| compound | symmetry | theory | volume [Å^3/atom] |
|---|---|---|---|
| Y$_3$SiTe$_6$ | P$\bar{1}$ | r2SCAN+rVV10 | 33.9 |